DFT results

AuCuSn2, (10-10) film, about 8 Å thick by PBE+D3 → WF 4.18 eV
monoclinic TaNbO$_{2}$S$_{2}$ [Cm, No. 8], isolated sheet, 2L by PBE+D3(BJ) → WF 6.08 eV
Li2ZnGe [F-43m], (110) surface, 10.8 Å film by PBE+D3(BJ) → WF 3.30 eV
3R-silver gallium oxide, (10$\bar{1}$0) surface, thickness t = 4.3 Å by GGA-PBEsol → WF 5.56 eV
VO2, (100) film, about 9 Å thick, with Se for the outermost O by GGA-PBE → WF 5.21 eV
tetragonal CuSnO$_{2}$ [P4mm, No. 99], isolated sheet, 2L by PBE+D3(BJ) (remark: doubtful: the k-mesh, or the interpolation on it, may be too coarse) → WF 5.17 eV
δ′-niobium nitride, (10$\bar{1}$0) surface, thickness t = 10.3 Å by GGA-PBE → WF 3.72 eV; vs observed: NbN (phase not stated): work function = 3.92 eV
VPtS$_{2}$Se$_{2}$, isolated sheet by GGA-PBE → WF 5.50 eV
NbWS4 [Cm], sheet, 2 layers by DFT-LDA → WF 6.22 eV
trigonal CuInO$_{2}$ (copper indium oxide) [P3m1, No. 156], (11$\bar{2}$0) surface, thickness t = 8.6 Å by revPBE+D3(BJ) → WF 4.53 eV
cubic CuSe (copper(II) selenide) [F$\bar{4}$3m, No. 216], (110) surface, thickness t = 9.6 Å by r2SCAN meta-GGA → WF 5.95 eV
orthorhombic TiIrSi$_{2}$ [Pmc2$_{1}$, No. 26], (010) surface, thickness t = 13.9 Å by GGA-PBEsol → WF 4.75 eV
cubic Au (gold) [Im$\bar{3}$m, No. 229], (110) surface, thickness t = 11.5 Å by GGA-PBE → WF 5.08 eV; vs observed: Au (fcc, Fm-3m): work function = 5.2 eV (single crystal, (110) face)
CoSi$_{2}$ (cobalt disilicide), (110)-oriented slab, film thickness ~8 Å by DFT-LDA → WF 5.21 eV
CaGe2 [P-3m1], (11-20) surface, 18.3 Å film by HSE03 (remark: doubtful: the k-mesh, or the interpolation on it, may be too coarse) → WF 3.96 eV
VWS2Se2, Fe dopant on a W site in a sheet, x_Fe = 25% by revPBE (remark: doubtful) → WF 5.56 eV
monoclinic Nb$_{2}$Mo$_{3}$ [C2/m, No. 12], (100) surface, thickness t = 13.0 Å by DFT-LDA → WF 4.31 eV
MnCoSi [Pnma], (001) surface, 6.8 Å film by GGA-PBE → WF 4.01 eV
orthorhombic MoAl$_{2}$ [Cmmm, No. 65], (010) surface, thickness t = 12.1 Å by GGA-PBE → WF 4.29 eV
Ti2HfCN2 [I4/mmm], (110) surface, 8.9 Å film by DFT-LDA → WF 3.43 eV
NbWSi$_{4}$, (010)-oriented slab, film thickness ca. 12 Å, Miller indices {001} in the underlying tetragonal lattice, As substitution at the outermost Si positions by GGA-PBE → WF 4.71 eV
VFe [Pm-3m], (110) surface, 4.0 Å film by GGA-PBEsol → WF 4.69 eV
L12 PtNi$_{3}$ [Pm$\bar{3}$m, No. 221], (111) surface, thickness t = 10.6 Å by r2SCAN meta-GGA → WF 4.89 eV
orthorhombic PtPdSi$_{2}$ [Pmn2$_{1}$, No. 31], (010) surface, thickness t = 16.6 Å by r2SCAN meta-GGA → WF 4.95 eV